First-principles data

The band of the antisymmetric C-H stretch of CH3 bonded to Si (10 modes per cell) at the reacting site after the step O-H* + SiMe3(NMe2) → O-SiMe3* + HNMe2 on α-cristobalite SiO2(101) with 2.4 OSiMe3 and 2.4 OH per nm² (1.6 nm² cell) was studied in r²SCAN+rVV10 (remark: such values missed their lab check in r2SCAN+rVV10; one of several forms of this termination; the product may have lower forms), where its intensity-weighted mean harmonic frequency equals 3105 cm-1, its anharmonic wavenumber estimated from a Morse potential equals 2979 cm-1 and its harmonic frequency ω of the deuterated analog (D for H) equals 2295 cm-1.